Calculated properties

We ran r2SCAN on Ni3S4V [No. 215] and found that its net magnetic moment is 0.37 μB/atom.